trigonal CdPb2S2Se [P3m1, no. 156] by DFT (r2SCAN) => directionally averaged hole effective mass (harmonic mean) 0.430 mₑ
orthorhombic Al4AsSb3 [Amm2, no. 38] by DFT (r2SCAN) => directionally averaged hole effective mass (harmonic mean) 0.219 mₑ
rhombohedral B2PbS6Zr [R-3, no. 148] by DFT (LDA) => directionally averaged hole effective mass (harmonic mean) 0.508 mₑ
KMgAgTe2 [I-4m2] by TASK (remark: doubtful) => directionally averaged hole effective mass (harmonic mean) 0.781 mₑ
AlIn4P4Sb [P1] by DFT (r2SCAN) => directionally averaged hole effective mass (harmonic mean) 0.179 mₑ, highest zone-center phonon frequency of the computed cell 407.9 1/cm, excess enthalpy over a mechanical mixture of I-4 In5P4Sb and I-4 Al5P4Sb 2.261 meV atom⁻¹
Sr6GeO8 [Fm-3m] by vdW-DF => directionally averaged hole effective mass (harmonic mean) 1.317 mₑ
KLiS [P4/nmm], on the lattice of RbLiS by WC (remark: doubtful) => directionally averaged hole effective mass (harmonic mean) 1.180 mₑ
orthorhombic Al2O5Zn2 [Ima2, no. 46] by hybrid DFT (HSE06) (remark: doubtful) => directionally averaged hole effective mass (harmonic mean) 1.859 mₑ
orthorhombic BrCl5CsGeTl [Imm2, no. 44] by rSCAN (remark: doubtful) => directionally averaged hole effective mass (harmonic mean) 1.382 mₑ
monoclinic BaSe4Sn2Sr [P2/m, no. 10] by OFR2 (remark: doubtful) => directionally averaged hole effective mass (harmonic mean) 0.316 mₑ
cubic aluminium vanadate (AlVO4) [F-43m, no. 216] by LDA+U (remark: doubtful) => directionally averaged hole effective mass (harmonic mean) 1.767 mₑ
rhombohedral Cd3MgSeTe3 [R3m, no. 160] by DFT (r2SCAN) => directionally averaged hole effective mass (harmonic mean) 0.278 mₑ
cubic HfLiPtTl [F-43m, no. 216] by r²SCAN+rVV10 => directionally averaged hole effective mass (harmonic mean) 0.457 mₑ
rhombohedral KLiNb2O6 [R3, no. 146] by HISS => directionally averaged hole effective mass (harmonic mean) 1.421 mₑ, highest zone-center phonon frequency of the computed cell 980.2 1/cm
Al2CS [I-42d] by DFT (LDA) (remark: doubtful) => directionally averaged hole effective mass (harmonic mean) 0.498 mₑ
tetragonal AgAlCd2Se4 [I-42m, no. 121] by DFT (r2SCAN) (remark: doubtful) => directionally averaged hole effective mass (harmonic mean) 0.456 mₑ
trigonal CdF6RbSc [P312, no. 149] by DFT (LDA) (remark: doubtful) => directionally averaged hole effective mass (harmonic mean) 7.000 mₑ
BaSrTa4O12 [P2/m] by DFT (PBEsol) (remark: doubtful) => directionally averaged hole effective mass (harmonic mean) 1.718 mₑ
triclinic CsGaGeS3Se [P1, no. 1] by DFT (PBEsol) (remark: doubtful) => directionally averaged hole effective mass (harmonic mean) 1.736 mₑ
monoclinic AgGa4InS3Se4Te [Cm, no. 8] by mTASK => directionally averaged hole effective mass (harmonic mean) 0.956 mₑ
Na4Mg2Zn2Sb3As [Fmm2] by AM05 => directionally averaged hole effective mass (harmonic mean) 0.161 mₑ
MgCd3S2Se2 [Fmm2] by r²SCAN+D4 => directionally averaged hole effective mass (harmonic mean) 0.416 mₑ
rhombohedral Hg2S5Zn3 [R3m, no. 160] by DFT (PBEsol) => directionally averaged hole effective mass (harmonic mean) 0.252 mₑ, polycrystalline shear modulus in the Voigt-Reuss-Hill approximation 24.15 GPa, Young's modulus (Voigt–Reuss–Hill average) 64.84 GPa, elastic tensor component C11 96.78 GPa, elastic tensor component C12 51.68 GPa
NaLi2P [Fm-3m] by mBEEF => directionally averaged hole effective mass (harmonic mean) 0.423 mₑ